First-principles data

In5B2PSb6 [R3m] | HSE12+SOC | calculated energy gap 0.00 eV
Cu2PtIr [P4mm] | HSE | calculated energy gap 0.00 eV
Pb2Sn2SSe3 [Pmm2], +1.5% uniaxial strain along [010] | BEEF-vdW | calculated energy gap 0.30 eV
HgLi2Se [Fm-3m] | M06-SX | calculated energy gap 0.35 eV
AlNi6As [P4/mmm] | r²SCAN | calculated energy gap 0.00 eV
tetragonal SrZrO3 [I4/mcm] | evGW0@r2SCAN | calculated energy gap 5.71 eV
ordered Cd0.25Zn0.75Se0.5S0.25Te0.25 [Cm] | HSE12 | calculated energy gap 2.13 eV
Cu3Si [P63/mmc] | r2SCAN-L | calculated energy gap 0.00 eV
PbCa3O5 [P-43m] | r2SCAN+rVV10 | calculated energy gap 0.78 eV
HgZnMgO3 [P2/m], uniaxial strain ε = -2% along [001] | r²SCAN (remark: doubtful: two programs disagree under PBEsol) | calculated energy gap 1.42 eV
In3AuCo [P3m1] | HSE | calculated energy gap 0.00 eV
CdSr2Sb2 [Cmc21], uniaxial strain ε = +1% along [001] | HSE | calculated energy gap 1.27 eV